* YHf$_{2}$B$_{6}$ (P6/mmm, No. 191): r2SCAN meta-GGA Y 4d PDOS per atom integrated over occupied states 2.2, occupied Y 4d band centre relative to E$_{F}$ -3.42 eV, Hf 5d PDOS per atom integrated over occupied states 2.9, occupied Hf 5d band centre relative to E$_{F}$ -3.18 eV, B 2p PDOS per atom integrated over occupied states 2.5, occupied B 2p band centre relative to E$_{F}$ -4.01 eV
* C$_{9}$H$_{10}$HoNO$_{9}$ (P$\bar{1}$, No. 2): r2SCAN+rVV10 cell volume per atom 9.7 Å3/atom
* Ag$_{3}$BiSe$_{3}$ (R3c, No. 161): r2SCAN shifted to the HSE06 gap + spin-orbit coupling real part of the refractive index at 589 nm with the electric field perpendicular to c 4.48, index of refraction along c at a wavelength of 589 nm 4.76
* Ti$_{5}$Sn$_{3}$N (P6$_{3}$/mcm, No. 193): r2SCAN meta-GGA imaginary dielectric function ε$_{2}$ (interband only) at 0.5 eV 49, imaginary dielectric function ε$_{2}$ (interband only) at 0.75 eV 29, imaginary dielectric function ε$_{2}$ (interband only) at 1 eV 30, imaginary dielectric function ε$_{2}$ (interband only) at 1.25 eV 29, imaginary dielectric function ε$_{2}$ (interband only) at 1.5 eV 22, imaginary dielectric function ε$_{2}$ (interband only) at 2 eV 18
* C$_{13}$H$_{13}$ClN$_{2}$O (P$\bar{1}$, No. 2): r2SCAN+rVV10 Bader partial charge averaged over C sites 0.12 e, Bader partial charge averaged over H sites 0.23 e, Bader partial charge averaged over O sites -1.22 e, Bader partial charge averaged over N sites -1.33 e, Bader partial charge averaged over Cl sites -0.76 e
* PtAgAu (P3m1): r2SCAN meta-GGA CIE L* 84, CIELAB red-green coordinate a* 0.00, b* coordinate in CIELAB colour space 7, C*$_{ab}$ 7
* ZrTi$_{2}$Co$_{3}$ (P4/mmm, No. 123): r2SCAN meta-GGA E$_{form}$ -0.35 eV/atom
* Sc$_{5}$Mo (Cm, No. 8): r2SCAN meta-GGA Sc 3d PDOS at E$_{F}$ (states/eV/Sc atom) 0.60, Mo 4d PDOS at E$_{F}$ (states/eV/Mo atom) 0.39
* LiNi$_{4}$Al$_{3}$ (P4/mmm, No. 123): r2SCAN meta-GGA cell volume per atom 11.5 Å3/atom
* HfAgIn$_{2}$ (P4/mmm, No. 123): r2SCAN meta-GGA closest Ag–In contact distance 3.05 Å, closest Hf–In contact distance 3.05 Å
* C$_{11}$H$_{13}$NO$_{2}$ (C2, No. 5): r2SCAN+rVV10 electron effective mass m* 5.00 m_0
* CaAgScSe3 (Cmcm): HSE06 hybrid DFT calculated bandgap 1.75 eV